Computed values

- CH3NH2* → CH3* + NH2* step on Al-terminated D0₂₃ ZrAl3(110): harmonic transition-state theory on rev-vdW-DF2 (remark: this method missed its lab check on barriers) log10 of the rate constant of the forward reaction in s⁻¹ at 200 °C -2.9, log10 of the rate constant of the forward reaction in s⁻¹ at 300 °C 0.1, log10 of the rate constant of the forward reaction in s⁻¹ at 400 °C 2.2, log10 k_b (s⁻¹ per site, unit coverages) at 300 °C -11.4, log10 of the probability of reaction per surface impingement from the gas at 300 °C -7.1
- amorphous InGaZnO_x (In/Ga/Zn molar ratio 1/2/1), O atom (neighbours Ga at 1.80 Å (which has 4 O), Ga at 1.83 Å (4 O), Zn at 1.94 Å (4 O)), quenched structure 5, no defects: r2SCAN ΔSCF (remark: not checked against measurements; a learned potential made the glass) O 1s core-level shift (CLS) from the mean O binding energy in the pristine film 0.22 eV
- surface reaction CH3N(CH2)CH2* → CH2NCH2* + CH3* on η2 CuAl(001) (Al/Cu termination, b < c < a setting): harmonic transition-state theory on r2SCAN+rVV10//rev-vdW-DF2 (remark: the same calculation in rev-vdW-DF2 missed its lab check on barriers; a stray imaginary mode, so a lower structure may lie near) log10 of the rate constant of the forward reaction in s⁻¹ at 200 °C -5.8, log10 of the rate constant of the forward reaction in s⁻¹ at 300 °C -2.2, log10 of the rate constant of the forward reaction in s⁻¹ at 400 °C 0.3, log10 k_b (s⁻¹ per site, unit coverages) at 300 °C -6.5
- amorphous InGaZnO_x (In/Ga/Zn molar ratio 3/1/1), O atom (neighbours Zn at 1.87 Å (which has 4 O), Ga at 1.92 Å (6 O), In at 2.03 Å (6 O)), defect-free quenched configuration #8, spectral broadening 1 eV, measured ZnO peak used as the energy calibration standard: r2SCAN with a full core hole (remark: not checked against measurements; a learned potential made the glass) O K-edge XAS peak cross-section (1st of 4 peaks) 0.88 Mb, σ_peak (O K-edge, 2nd of 4 peaks) 0.83 Mb, oxygen K-edge X-ray absorption cross section at peak 3 of 4 0.80 Mb, cross section at the 4th of 4 maxima in the O K-edge XANES 0.89 Mb
- theta-aluminum(III) oxide [No. 12], N_O–Hf_Al center, charge -1, spin 1/2, on the Al site with 6 O at a mean 1.93 Å and the O site with 4 Al at a mean 1.93 Å, about Cs symmetry, nucleus: O with 3 Al at 1.78 to 1.83 Å, 3.2 Å from the atom with the most spin: HSE06 spin-up minus spin-down p occupation in the atom's PAW sphere 0.042 electrons
- non-crystalline In-Zn oxide of metal composition In:Zn = 1:3, Zn atom (with a share of the trapped electrons; neighbours O at 1.91, 2.03 and 2.17 Å; nearest metal Zn at 2.55 Å; 1.9 Å from the defect) at an O vacancy holding one H (charge -1; as H on metal; the missing O was bonded to 1 In and 3 Zn; nearest metals Zn at 1.9 Å, Zn at 2.1 Å, Zn at 2.1 Å, In at 2.2 Å and Zn at 3.1 Å): r2SCAN (remark: a learned potential made the glass; it may ionize in a larger cell; metals trap two of the electrons, and in HSE06 such forms are almost never as stable as charge +1) n_s(defect) − n_s(no defect) within the same atom's sphere 0.11
- N2 on EtCp-precovered Ir(111) (1.9 EtCp/nm²), surface cell area 1.61 nm²: optB88-vdW//rev-vdW-DF2 (remark: the same calculation in rev-vdW-DF2 missed its lab check on clean surfaces; the clean surface's cell may differ in width) adsorption energy difference from the bare surface (positive if weaker) 0.09 eV
- gaseous MgCp(iPr), name: (cyclopentadienyl)(isopropyl)magnesium: binary-encounter-Bethe (BEB) theory on G0W0 levels//ωB97X-D3(BJ) (remark: not checked against measurements) total electron impact ionisation cross-section at 70 eV 24.4 Å², total electron impact ionisation cross-section at 100 eV 23.3 Å², total electron impact ionisation cross-section at 200 eV 18.0 Å², total electron impact ionisation cross-section at 500 eV 10.3 Å², total electron impact ionisation cross-section at 1000 eV 6.21 Å²
- 4H-carborundum, Pd_Si defect, 4H polytype, charge 0, spin 1, on the hexagonal site of Si, about Cs symmetry, nucleus: C with 3 Si at 1.86 to 1.89 Å and 1 Pd at 2.03 Å, 2.03 Å from the atom with the most spin, mean of 2 alike: HSE06 (remark: the ground state is unsure) isotropic HFCC for ¹³C 6.59 MHz, axial component b of the carbon-13 hyperfine tensor (A∥ = a + 2b) 5.38 MHz, Voronoi spin population of the atom 0.130 electrons, N_s↑ − N_s↓ in the atom's PAW sphere 0.004 electrons, spin-up minus spin-down p occupation in the atom's PAW sphere 0.063 electrons
- the reaction Ru(PhEt)(chd)* → Ru(cyclo[CH2CHCHCHCHCH])(PhEt)* + H* on Ru(10-15) precovered with 1.2 PhEt per nm², 1.69 nm² cell, PhEt: ethylbenzene, chd: 1,3-cyclohexadiene: harmonic transition-state theory on r2SCAN+rVV10//rev-vdW-DF2 (remark: the same calculation in rev-vdW-DF2 missed its lab check on clean surfaces' barriers; may be too fast, as any rise to the separated fragments isn't counted) log10(reaction probability per collision from the gas) at 300 °C, site blocking by the layer ignored 0.0
- gas-phase dissociative ionization e⁻ + Zn(SMe) → Zn + SMe⁺ (rearranged) + 2 e⁻: r2SCAN-D4//ωB97X-D3(BJ) (remark: not checked against measurements) reaction threshold energy from thermochemistry at 0 K 9.09 eV
- GaAlSb2 [No. 115], Ru_Al defect, ordered alloy: r2SCAN+rVV10 (remark: this charge state isn't settled) shortest Ru–Sb bond length, q = -1 2.55 Å, Ru off-site displacement, q = -1 0.02 Å